First-principles data

Within ωB97M-V/SMD//B3LYP-D4 with no outer waters, the aqueous [FeF3(OH)(H2O)2]⁻ ion (distorted octahedral, sextet) is found to have a lowest Fe–F WBI of 0.33, a largest Fe–F Wiberg bond order of 0.36, a WBI of the Fe–O(hydroxide) bond of 0.50, a minimum iron–water Wiberg bond index of 0.12 and a maximum Fe–OH₂ Wiberg bond index of 0.13.

An H atom (neighbours Zn at 1.76 Å (which has 4 O), Zn at 1.85 Å (4 O); nearest O at 2.41 and 2.43 Å) with the most spin in its sphere at interstitial H (charge 0; as H on metal; nearest metals Zn at 1.8 Å, Zn at 1.8 Å, In at 3.6 Å, In at 3.6 Å and Zn at 3.6 Å) in amorphous indium zinc oxide with an atomic In:Zn ratio of 1:1 was studied in r²SCAN (remark: a learned potential made the glass; this form is never the stable one in HSE06), where its isotropic ¹H HFCC equals 811 MHz, its weakest principal hyperfine coupling to the hydrogen-1 nucleus equals 810 MHz, its A_mid(¹H) (hyperfine principal value of intermediate magnitude) equals 811 MHz and its principal value of A(¹H) with the largest magnitude equals 812 MHz.

a 5-layer stack of BN in Ab Bc Cb Bc Ca stacking (stacking order: bottom → top, anions: uppercase) was studied in r²SCAN+rVV10 (remark: not checked against measurements), where its interlayer binding energy per unit area per interface equals 21.44 meV Å⁻², its electrostatic potential step Δφ across the slab (vacuum above minus below) equals 240.7 mV and its vertical 2D polarization (up is positive) equals 2.131 pC/m.

Within r²SCAN+rVV10, P42/nmc tetragonal HfO2 containing 6.25% lanthanum and 6.25% niobium on the metal sites (epitaxially strained to the (001) plane of the polar phase at -2% biaxial strain, in its own lowest-energy orientation, single Hf28La2Nb2O64 SQS) (remark: not checked against measurements; the tetragonal cell is distorted, and is tetragonal only on average) is found to have a mean electronic dielectric constant of 4.77.

SrSnO3 in its perovskite form (orthorhombic Pnma film, (001) epitaxy, isotropic in-plane strain +2%, pseudocubic axes b ≥ a) was studied in LDA (remark: not checked against measurements), where its unit-cell dimension a equals 4.086 Å, its b equals 4.086 Å, its lattice parameter c equals 3.944 Å, its V/Z equals 65.85 Å³ and its average bond angle at the anions bridging octahedra equals 155.7 °.

Within PBEsol, monoclinic Hf0.25Zr0.75O2 (P21/c) missing 1.56% of its O atoms, with the resulting vacancies uncompensated (no applied stress, one SQS realization with cell contents Zr24Hf8O63) (remark: not checked against measurements) is found to have a relative energy with respect to the ferroelectric Pca2_1 phase of -47.9 meV per formula unit.

N2H4* → 2 NH2* on NH-precovered Rh(111) (4.0 NH/nm²) (simulation cell of 1.01 nm² in the surface plane) was studied in rev-vdW-DF2 (remark: this method missed its lab check on clean surfaces' barriers), where its reaction barrier measured from the adsorbed reactant equals 0.43 eV, its reverse activation barrier from the separately adsorbed products equals 1.61 eV and its ETS(covered) − ETS(clean), both relative to the gas phase equals 0.40 eV.

Within detailed balance with unit sticking on rev-vdW-DF2, CH2CCHCCH adsorbed on Al/Co-terminated CoAl(110) (remark: this method missed its lab check on binding energies) is found to have a log10 k_des (s⁻¹) at 200 °C of -26.8, a log10 k_des (s⁻¹) at 300 °C of -18.7 and a log10 k_des (s⁻¹) at 400 °C of -13.0.

CN adsorbed on Co/Si-terminated CoSi2(110) (simulation cell of 1.21 nm² in the surface plane) was studied in optB88-vdW//rev-vdW-DF2 (remark: not checked against measurements), where its adlayer energy of formation normalized per adsorbate, 0.8 adsorbates per nm², reference gases CH4, NH3 and H2 equals 2.33 eV, its adlayer energy of formation normalized per adsorbate, 3.3 adsorbates per nm², reference gases CH4, NH3 and H2 equals 2.41 eV, its adlayer energy of formation normalized per adsorbate, 4.9 adsorbates per nm², reference gases CH4, NH3 and H2 equals 2.40 eV, its adlayer energy of formation normalized per adsorbate, 6.6 adsorbates per nm², reference gases CH4, NH3 and H2 equals 2.47 eV, its adlayer energy of formation normalized per adsorbate, 8.2 adsorbates per nm², reference gases CH4, NH3 and H2 equals 2.58 eV and its adlayer energy of formation normalized per adsorbate, 9.9 adsorbates per nm², reference gases CH4, NH3 and H2 equals 2.71 eV.

Within ωB97M-V//ωB97X-D3(BJ), gaseous TiHCl (name: chlorohydridotitanium) (remark: not checked against measurements; a ground state's spin is unsure) is found to have an adiabatic electron affinity (AEA) of 0.91 eV and a vertical photodetachment energy of the anion of 1.05 eV.

Within LAK on r²SCAN geometries, an O atom (bonded to 2 Ga and 1 Zn; 3.76 Å from the defect) at interstitial H (charge -1; as H on metal; nearest metals In at 1.7 Å, Zn at 3.2 Å, Ga at 3.4 Å, Ga at 3.7 Å and Zn at 3.8 Å) in low-density a-InGaZnO4 model with ρ = 4.75 g·cm⁻³ (remark: such values missed their lab check; a learned potential made the glass; usually not the lowest form at this charge) is found to have a ¹⁷O C_Q of -4.26 MHz.

Y_Ga in beta-Ga2O3 (C2/m) (octahedral Ga position, charge q = 0, isotropic average) was studied in HSE06 (partly with r²SCAN force constants) + T-matrix and Boltzmann transport (remark: the same calculation in r2SCAN missed its lab check), where its threshold defect concentration (10% decrease in lattice thermal conductivity κ_lat, 300 K) equals 6e+19 cm^-3.

Within PBEsol, Ru3 adsorbed on clean wurtzite ZnO(10-10) (lowest total energy among the structures sampled, no cluster-surface reaction) (remark: the same calculation in r2SCAN+rVV10 missed its lab check; rests on an intact structure that is metastable against reacting with the surface; the flat form isn't level) is found to have a binding energy per atom relative to isolated adatoms (positive = bound) of 1.99 eV and an adatom detachment energy (one atom, final state an isolated adatom) of 2.70 eV.

a junction of two fcc Cu(111) electrodes with 7.5 F atoms per nm² between them (sequence given from the bottom, parallel close-packed rows, twinned leads) was studied in PBEsol + Landauer transport (remark: the same calculation in r2SCAN missed its lab check on sharp joins of pure metals; an idealized interface), where its specific resistance equals 1.05 fΩ m², its average probability of electron reflection equals 54.0 % and its Landauer conductance divided by cross-sectional area equals 0.5123 ×10¹⁵ S/m².

Within r²SCAN, an O atom (bonded to 2 In and 1 Zn; 3.40 Å from the defect) at an O vacancy holding one H (charge +1; as H on metal; the missing O was bonded to 1 In, 1 Ga and 2 Zn; nearest metals Ga at 1.8 Å, Zn at 2.0 Å, In at 2.1 Å, Zn at 2.7 Å and Zn at 3.0 Å) in In-Ga-Zn oxide (amorphous, 5:1:6 metal atomic ratio) (remark: such values missed their lab check; a learned potential made the glass) is found to have a ¹⁷O C_Q of 5.05 MHz and an asymmetry parameter of the nuclear quadrupole interaction of 0.69.

Within rev-vdW-DF2, the CH3CH2CH3/Ru(10-15) adsorption system (remark: this method missed its lab check) is found to have an adsorption energy, with more negative values meaning stronger binding of -0.67 eV and an energy of formation from CH4(g) and H2(g) of 0.67 eV.